DFT results

Bi3O4HF2 (space group P1), non-spin-polarized
functional: r2SCAN
formation energy from the elements: -1.59 eV atom⁻¹

Nb4C3 (niobium carbide) (space group R-3m)
functional: r2SCAN
V/N: 12.5 Å^3/atom

AcBeSi (space group P63/mmc)
functional: r2SCAN
density: 6.52 g/cm3
decomposition energy (negative if stable): -51 meV per atom
cohesion energy: 4.49 eV atom⁻¹
density of states at the Fermi level: 0.41 per eV per atom

Y-Mg-Tl compound YMgTl (space group P-62m)
functional: PBE
total magnetic moment per atom: 0.00 μB/atom

Lu-Pt-In compound LuPtIn2 (space group Cmcm)
functional: r2SCAN
density: 11.63 g/cm3
cohesion energy: 4.51 eV atom⁻¹
density of states at the Fermi level: 0.34 per eV per atom

FeMoS3O12 (space group Pc)
functional: r2SCAN
remark: the magnetic order is undecided
total magnetic moment per atom: 0.12 μB/atom

NaTlCl4 (space group P21/c)
functional: HSE06
theoretical E_g^dir: 2.97 eV

RbNa2AuO2 (space group Pnnm)
functional: PBE
shear modulus G: 17 GPa
modulus of elasticity: 43 GPa

ZrAs2O7 (space group R-3)
functional: PBE
total magnetic moment per atom: 0.00 μB/atom

Sr3Fe2O5Br2 (space group I4/mmm)
functional: PBEsol+DMFT at 600 K, paramagnetic
largest single-axis instantaneous local moment from dynamical mean-field theory: 4.67 Bohr magnetons
DMFT long-time local moment along one axis in the paramagnetic state, maximum over sites: 4.6 Bohr magnetons
E_g (DMFT, paramagnetic): 2.6 eV

K3OCl (space group Pm-3m), compare: mixture
functional: BEEF-vdW
BEEF-vdW formation energy: -1.485 eV atom⁻¹
BEEF-vdW ensemble standard deviation of the formation energy: 0.212 eV atom⁻¹
ensemble error estimate for the energy with respect to the mixture of competing phases: 26 meV per atom
fraction of the ensemble in which it is lower in energy than the mixture of competing phases: 25 %

BiBa2O3I (space group P2/m)
functional: HSE06
theoretical E_g^dir: 3.87 eV